Calculated properties

| formula | symmetry | system | theory | result |
|---|---|---|---|---|
| Mo2AuC | No. 166 | - | HSE06 | formation energy 0.0 eV atom⁻¹ |
| GeSi2 | No. 156 | +2.4% uniaxial strain along [0001], other dimensions held | PET-OMat-S (machine-learned potential) | strain energy Es 6.309 meV/atom; uniaxial normal stress (compression negative) 3.851 GPa |